Calculated properties

| Formula | Space group | Case | Method | Remark | Result |
|---|---|---|---|---|---|
| monoclinic F5 Rh1 Zn1 | C2/c, monoclinic | Li replacing Zn (LiZn) | r2SCAN with HSE06 band edges | further charges may be stable | emission bandwidth at 300 K for electron capture by a center of charge 0 0.61 eV |
| orthorhombic yttrium metaborate | Ibam, orthorhombic | Be replacing B (BeB), site 4b at 0.5 0 0.25 | r2SCAN with HSE06 band edges | further charges may be stable | emission bandwidth at 300 K for electron capture by a center of charge 0 0.87 eV |
| rhombohedral Ca1 O6 Y2 Zr1 | R3, rhombohedral | F replacing O (FO), site 9b at 0.06 0.67 0.27 | r2SCAN with HSE06 band edges | further charges may be stable | emission linewidth at 300 K for hole capture by the 0 charge state 0.68 eV |
| monoclinic Ag1 O5 P1 Sn1 | C2/c, monoclinic | Cr replacing Sn (CrSn) | r2SCAN with HSE06 band edges | further charges may be stable | emission bandwidth at 300 K for electron capture by a center of charge 0 0.63 eV |